DFT results

Crystal, Space group, Method, Remark, Excess enthalpy over a mechanical mixture of C2/m Pd₄AuIn and C2/m Pd₄AuAl [meV/atom]
Pd8Au2AlIn, P-1, optB88-vdW, doubtful: it includes the strain energy of another functional's geometry, 4.686